Computed values

PBEsol (partly with r2SCAN force constants) + T-matrix and Boltzmann transport predicts that the S_N defect in beta-Si₃N₄ (2c (on the threefold axis) N site, charge +1, no free-carrier scattering, 1e20 defects/cm³, averaged over directions) (remark: the same calculation in r2SCAN missed its lab check on dopants that give free carriers; the defect's scattering is probably a little low; this method makes the pure crystal's conductivity far too high) has a k_L (T = 200 K) of 151 W m-1 K-1, a k_L (T = 400 K) of 74.9 W m-1 K-1 and a k_L (T = 600 K) of 50.2 W m-1 K-1.
PBEsol (partly with r2SCAN force constants) + T-matrix and Boltzmann transport predicts that the Nb_Sn defect in cassiterite (SnO₂) (charge +1, no free-carrier scattering, 1e20 defects/cm³, averaged over directions) (remark: the same calculation in r2SCAN missed its lab check on dopants that give free carriers; the defect's scattering is probably a little low; the change in the bonds probably reaches beyond the atoms calculated) has a k_L (T = 200 K) of 52.1 W m-1 K-1, a k_L (T = 400 K) of 24.3 W m-1 K-1 and a k_L (T = 600 K) of 15.7 W m-1 K-1.
PBEsol (partly with r2SCAN force constants) + T-matrix and Boltzmann transport predicts that the O_N defect in c-BN (charge +1, no free-carrier scattering, 1e20 defects/cm³) (remark: the same calculation in r2SCAN missed its lab check on dopants that give free carriers; the defect's scattering is probably a little low) has a k_L (T = 200 K) of 1460 W m-1 K-1, a k_L (T = 400 K) of 519 W m-1 K-1 and a k_L (T = 600 K) of 371 W m-1 K-1.
HSE06 (partly with r2SCAN force constants) + T-matrix and Boltzmann transport gives the In_Al defect in α-Al₂O₃ (charge -2, In relaxed off the site, no free-carrier scattering, 1e20 defects/cm³, averaged over directions) (remark: the same calculation in r2SCAN missed its lab check on dopants that give free carriers; the defect's scattering is probably a little low; may not be converged in the phonon mesh) a k_L (T = 200 K) of 37.0 W m-1 K-1, a k_L (T = 400 K) of 18.6 W m-1 K-1 and a k_L (T = 600 K) of 13.1 W m-1 K-1.
PBEsol (partly with r2SCAN force constants) + T-matrix and Boltzmann transport gives W on Si's site in 3C-SiC [F-43m] (charge +2, no free-carrier scattering, 1e20 defects/cm³) (remark: the same calculation in r2SCAN missed its lab check on dopants that give free carriers; the defect's scattering is probably a little low; from a small supercell, whose images affect the defect strongly) a k_L (T = 200 K) of 174 W m-1 K-1, a k_L (T = 400 K) of 121 W m-1 K-1 and a k_L (T = 600 K) of 92.9 W m-1 K-1.
PBEsol (partly with r2SCAN force constants) + T-matrix and Boltzmann transport gives the La_In defect in rhombohedral ZnInGaO₄ [R3m, No. 160] (ordered model, neutral, 1e20 defects/cm³, averaged over directions) (remark: the same calculation in r2SCAN missed its lab check; the real, disordered material conducts heat much less well) a k_L (T = 200 K) of 33.7 W m-1 K-1, a k_L (T = 400 K) of 14.7 W m-1 K-1 and a k_L (T = 600 K) of 9.35 W m-1 K-1.
PBEsol (partly with r2SCAN force constants) + T-matrix and Boltzmann transport predicts that the Re_In defect in ZB InP (neutral, 1e20 defects/cm³) (remark: the same calculation in r2SCAN missed its lab check; from a small supercell, whose images affect the defect strongly) has a k_L (T = 200 K) of 39.5 W m-1 K-1, a k_L (T = 400 K) of 20.6 W m-1 K-1 and a k_L (T = 600 K) of 13.4 W m-1 K-1.
PBEsol (partly with r2SCAN force constants) + T-matrix and Boltzmann transport gives the Hᵢ defect in periclase (MgO) (charge +1, no free-carrier scattering, 1e20 defects/cm³) (remark: the same calculation in r2SCAN missed its lab check on dopants that give free carriers; the defect's scattering is probably a little low) a k_L (T = 200 K) of 61.3 W m-1 K-1, a k_L (T = 400 K) of 32.4 W m-1 K-1 and a k_L (T = 600 K) of 21.3 W m-1 K-1.
PBEsol (partly with r2SCAN force constants) + T-matrix and Boltzmann transport predicts that the Liᵢ defect in bixbyite In₂O₃ [Ia3̄, No. 206] (charge +1, no free-carrier scattering, 1e20 defects/cm³) (remark: the same calculation in r2SCAN missed its lab check on dopants that give free carriers; the defect's scattering is probably a little low) has a k_L (T = 200 K) of 20.0 W m-1 K-1, a k_L (T = 400 K) of 8.81 W m-1 K-1 and a k_L (T = 600 K) of 5.91 W m-1 K-1.
r2SCAN + T-matrix and Boltzmann transport predicts that the Sb_As defect in zinc-blende GaAs (neutral, 1e20 defects/cm³) (remark: this method missed its lab check) has a k_L (T = 200 K) of 52.0 W m-1 K-1, a k_L (T = 400 K) of 26.1 W m-1 K-1 and a k_L (T = 600 K) of 17.0 W m-1 K-1.
HSE06 (partly with r2SCAN force constants) + T-matrix and Boltzmann transport predicts that the As_N defect in w-AlN (neutral, 1e20 defects/cm³, averaged over directions) (remark: the same calculation in r2SCAN missed its lab check) has a k_L (T = 200 K) of 189 W m-1 K-1, a k_L (T = 400 K) of 106 W m-1 K-1 and a k_L (T = 600 K) of 76.0 W m-1 K-1.
r2SCAN + T-matrix and Boltzmann transport predicts that the Ga_Al defect in B3 AlAs (neutral, 1e20 defects/cm³) (remark: this method missed its lab check) has a k_L (T = 200 K) of 84.7 W m-1 K-1, a k_L (T = 400 K) of 45.2 W m-1 K-1 and a k_L (T = 600 K) of 30.4 W m-1 K-1.